Simulation summary

compound	space group	system	method	N(E) within ~0.2 eV of EF [states/eV per atom]	spin polarization near EF [%]	largest local spin magnetic moment μ_spin [Bohr magnetons]
Sr₆AlFeO₂	Fm-3m, #225	-1.5% uniaxial strain along [111]	DFT (r2SCAN)	0.499	-53.14	2.782